DFT results

Gd4Zr3O12 (P-1); r2SCAN meta-GGA; elastic shear modulus: 73.7 GPa; Young's modulus: 193 GPa; transverse contraction ratio: 0.31; density ρ: 7.06 g/cm³; bulk modulus B: 164 GPa; AU: 0.26
C4H4N4Cl2 (P21/c); r2SCAN+rVV10; elastic shear modulus: 6.8 GPa; Young's modulus: 17.8 GPa; transverse contraction ratio: 0.31; density ρ: 1.87 g/cm³; bulk modulus B: 14.4 GPa; AU: 6.7
GdReB4 (Pbam); r2SCAN meta-GGA; elastic shear modulus: 203 GPa; Young's modulus: 472 GPa; transverse contraction ratio: 0.16; density ρ: 10.2 g/cm³; bulk modulus B: 234 GPa; AU: 0.02
La2MgMnO6 (C2/m); r2SCAN+U; elastic shear modulus: 62.8 GPa; Young's modulus: 167 GPa; transverse contraction ratio: 0.33; density ρ: 6.45 g/cm³; bulk modulus B: 166 GPa; AU: 4.5
Sr7La (Fm-3m); r2SCAN meta-GGA; elastic shear modulus: 8.2 GPa; Young's modulus: 20.4 GPa; transverse contraction ratio: 0.25; density ρ: 2.86 g/cm³; bulk modulus B: 13.5 GPa; AU: 2.7
SrCa5 (Pmmn); r2SCAN meta-GGA; elastic shear modulus: 8.6 GPa; Young's modulus: 21.9 GPa; transverse contraction ratio: 0.28; density ρ: 1.76 g/cm³; bulk modulus B: 16.7 GPa; AU: 3.6
La3SnN2 (Pmmn); r2SCAN+rVV10; elastic shear modulus: 28.3 GPa; Young's modulus: 73.0 GPa; transverse contraction ratio: 0.29; density ρ: 6.27 g/cm³; bulk modulus B: 51.6 GPa; AU: 1.4
Ca5Au2Ge (I4/mcm); r2SCAN meta-GGA; elastic shear modulus: 19.7 GPa; Young's modulus: 50.9 GPa; transverse contraction ratio: 0.29; density ρ: 4.99 g/cm³; bulk modulus B: 40.2 GPa; AU: 0.75
CaLaPd2In4 (Amm2); r2SCAN meta-GGA; elastic shear modulus: 29.6 GPa; Young's modulus: 78.1 GPa; transverse contraction ratio: 0.32; density ρ: 7.58 g/cm³; bulk modulus B: 71.4 GPa; AU: 0.97
Ba2Ag(BO3)2 (C2/m); r2SCAN meta-GGA; elastic shear modulus: 27.2 GPa; Young's modulus: 72.0 GPa; transverse contraction ratio: 0.32; density ρ: 5.27 g/cm³; bulk modulus B: 58.6 GPa; AU: 1.5
MgFe2Pd8 (C2/m); r2SCAN meta-GGA; elastic shear modulus: 54.4 GPa; Young's modulus: 147 GPa; transverse contraction ratio: 0.35; density ρ: 10.2 g/cm³; bulk modulus B: 161 GPa; AU: 1.2
Sc3CSe2 (C2/m); r2SCAN meta-GGA; elastic shear modulus: 75.0 GPa; Young's modulus: 182 GPa; transverse contraction ratio: 0.21; density ρ: 4.77 g/cm³; bulk modulus B: 106 GPa; AU: 0.12
GdSnO (P4/nmm); r2SCAN meta-GGA; elastic shear modulus: 34.6 GPa; Young's modulus: 90.1 GPa; transverse contraction ratio: 0.30; density ρ: 7.74 g/cm³; bulk modulus B: 75.7 GPa; AU: 0.95
Co4Zn3 (I4/mmm); r2SCAN meta-GGA; elastic shear modulus: 57.5 GPa; Young's modulus: 153 GPa; transverse contraction ratio: 0.33; density ρ: 8.62 g/cm³; bulk modulus B: 150 GPa; AU: 4.7
Cs2CaCdP2 (P-4m2); r2SCAN+rVV10; elastic shear modulus: 16.7 GPa; Young's modulus: 41.8 GPa; transverse contraction ratio: 0.25; density ρ: 4.29 g/cm³; bulk modulus B: 27.5 GPa; AU: 0.68
NiCrTe4 (C2/m); r2SCAN+rVV10; elastic shear modulus: 13.2 GPa; Young's modulus: 35.7 GPa; transverse contraction ratio: 0.35; density ρ: 6.93 g/cm³; bulk modulus B: 35.0 GPa; AU: 3.5
V3C2P (P63/mmc); r2SCAN meta-GGA; elastic shear modulus: 158 GPa; Young's modulus: 392 GPa; transverse contraction ratio: 0.24; density ρ: 5.58 g/cm³; bulk modulus B: 253 GPa; AU: 0.39
Ag2InSiTe4 (Fmm2); r2SCAN+rVV10; elastic shear modulus: 12.2 GPa; Young's modulus: 33.2 GPa; transverse contraction ratio: 0.36; density ρ: 5.73 g/cm³; bulk modulus B: 37.3 GPa; AU: 1.8
SnAs2Te4 (R-3m); r2SCAN+rVV10; elastic shear modulus: 24.5 GPa; Young's modulus: 59.9 GPa; transverse contraction ratio: 0.22; density ρ: 6.35 g/cm³; bulk modulus B: 32.0 GPa; AU: 2.2
Ag4ZnIn2 (C2/m); r2SCAN meta-GGA; elastic shear modulus: 23.4 GPa; Young's modulus: 63.7 GPa; transverse contraction ratio: 0.36; density ρ: 8.97 g/cm³; bulk modulus B: 77.0 GPa; AU: 1.3
Sr2Pd3In6 (P-62m); r2SCAN meta-GGA; elastic shear modulus: 21.9 GPa; Young's modulus: 58.9 GPa; transverse contraction ratio: 0.34; density ρ: 7.17 g/cm³; bulk modulus B: 61.5 GPa; AU: 0.04
Ba2MnTiO6 (R-3m); r2SCAN+U; elastic shear modulus: 78.1 GPa; Young's modulus: 198 GPa; transverse contraction ratio: 0.26; density ρ: 6.03 g/cm³; bulk modulus B: 140 GPa; AU: 0.29
Pr4V5Si4O22 (P-1); r2SCAN+U; elastic shear modulus: 81.1 GPa; Young's modulus: 209 GPa; transverse contraction ratio: 0.29; density ρ: 5.17 g/cm³; bulk modulus B: 166 GPa; AU: 0.31
rhombohedral Th2Fe7 (R-3m); r2SCAN meta-GGA; elastic shear modulus: 52.9 GPa; Young's modulus: 138 GPa; transverse contraction ratio: 0.30; density ρ: 9.86 g/cm³; bulk modulus B: 116 GPa; AU: 0.10